First-principles data

hexagonal Al3Ca3Sn2Zn (space group P-62m, No. 189), (10-10) slab, film 12.6 angstroms in thickness / SCAN+rVV10 (remark: doubtful: it includes the strain energy of another functional's geometry) / surface energy 0.92 J/m2
trigonal Cl6CsLiSn (space group P312, No. 149), (11-20) slab, film 6.5 angstroms in thickness / hybrid DFT (HSE06) / surface energy 0.05 J/m2
CoPtNi2 (space group I-4m2), (100) surface, 5.4 Å film / DFT (r2SCAN) / surface energy 2.32 J/m2
Cu2SnS3 (space group Fdd2), (010) surface, 11.4 Å film / HISS (remark: doubtful: it includes the strain energy of another functional's geometry) / surface energy 0.50 J/m2